Simulation summary

Calculations on a Ba-for-Ga substitution (BaGa) in beta-Ga2O3 in No. 12 (tetrahedral Ga site, charge -1, no free-carrier scattering, 1e20 defects/cm³, averaged over directions) with PBEsol (partly with r2SCAN force constants) + T-matrix and Boltzmann transport (remark: the same calculation in r2SCAN missed its lab check on dopants that give free carriers) yield a κ_lat at room temperature with the defects modeled as pure mass disorder of 15.7 W m-1 K-1. Calculations on Sc on In's site in bixbyite In2O3 in Ia-3 (C2-symmetric In site, charge +2, no free-carrier scattering, 1e20 defects/cm³) with r2SCAN + T-matrix and Boltzmann transport (remark: this method missed its lab check on dopants that give free carriers; the defect's scattering is probably a little low) yield a k_L (T = 300 K, boundary scattering length 20 nm) of 3.38 W m-1 K-1, a k_L (T = 300 K, boundary scattering length 100 nm) of 5.53 W m-1 K-1 and a k_L (T = 300 K, boundary scattering length 1000 nm) of 9.32 W m-1 K-1.